Cd2K2Si2O7 [P-31m, no. 162] was studied in DFT (r2SCAN), where its calculated band gap E_g equals 3.34 eV.
SnSr3Br4F4 [P4mm, no. 99] was studied in r²SCAN+rVV10, where its net magnetic moment μ equals 0.00 μ_B/atom.
Within hybrid DFT (HSE06), NaK2P [Cmcm, no. 63] is found to have a net magnetic moment μ of 0.00 μ_B/atom.
ScMo2B6 [R-3m] was studied in PBEsol with the coupling to phonons, where its Sommerfeld coefficient equals 14.27 mJ/(mol K²).